Simulation summary

Task: estimate the B2GP-PLYP-D3(BJ)//ωB97X-D3(BJ) result for the gas-phase electron-impact dissociative ionization Ti(SiH₃)Cl₃ + e⁻ → Cl⁺ + Ti(SiH₃)Cl₂ + 2e⁻ (remark: not checked against measurements).
Answer: thermochemical threshold energy at 0 K 17.34 eV

Q: What does scalar-relativistic ωB97M-V give for the isolated neutral Li–N diatomic system (lowest-lying state found, unrestricted orbitals) (remark: unlike r2SCAN's)?
A: The net number of unpaired spins (1.1 Å apart) is 0.00.

Task: estimate the transition-state theory on optB88-vdW//r2SCAN+rVV10 result for dichlorobis(cyclopentadienyl)hafnium adsorbed on a full inhibitor layer of aniline (bound by aniline → C6H6N* + ½ H2; 2.0 per nm²), less one molecule per cell, on bare W(110) (1.48 nm² cell) (remark: not checked against measurements; with estimated vibrations).
Answer: Arrhenius activation energy of molecular desorption (250 °C) 1.45 eV, log10 of the rate constant of molecular desorption in s⁻¹ (150 °C) 1.5, log10 of the rate constant of molecular desorption in s⁻¹ (250 °C) 4.8 and log10 of the rate constant of molecular desorption in s⁻¹ (350 °C) 7.0

Task: estimate the PBEsol on rescaled r2SCAN geometries result for Br in an interstitial position (Brᵢ) in Mo (molybdenum) (Im3̄m, no. 229) (lowest-energy site, Br referenced to HBr with H₂ as by-product) (remark: not checked against measurements; the small cell strains the interstitial, raising its energy).
Answer: solution energy (without zero-point energy) 8.57 eV and solution energy (with zero-point energy from r2SCAN) 8.59 eV